First-principles data

With r²SCAN+rVV10, we obtain for V3As2Se3 (P1) a ΔH_f of -0.70 eV per atom.
Calculations on SrN (strontium nitride) (C2/m) with r²SCAN yield a ΔH_f of -0.68 eV per atom.
With r²SCAN+rVV10, we obtain for Sc₃AsSe₆ (P-1) a ΔH_f of -1.51 eV per atom.
Calculations on Hf₂W₂MoTc₂Zn (P4/mmm) with r²SCAN yield a ΔH_f of -0.23 eV per atom.
With r²SCAN, we obtain for YRhZnSi (yttrium rhodium zinc silicide) (I4₁/amd) a ΔH_f of -0.90 eV per atom.
Calculations on BaNiInO₄ (barium nickel indium oxide) (P-1) with r²SCAN+U yield a ΔH_f of -1.81 eV per atom.
Calculations on CuAl₂SiTe₆ (P1) with r²SCAN+rVV10 yield a ΔH_f of -0.27 eV per atom.
Calculations on Sn2GeO4 (I4/mcm) with r²SCAN+rVV10 yield a ΔH_f of -1.37 eV per atom.
With r²SCAN+U, we obtain for GeVO₄ (P-1) a ΔH_f of -2.15 eV per atom.
With r²SCAN, we obtain for Ca₃NbO₅ (calcium niobium oxide) (P6₃/mmc) a ΔH_f of -2.88 eV per atom.
Calculations on HfWO5 (P-1) with HSE06+D3 yield a ΔH_f of -2.71 eV per atom.
With r²SCAN+rVV10, we obtain for MoGeBi (Pnma) a ΔH_f of 0.28 eV per atom.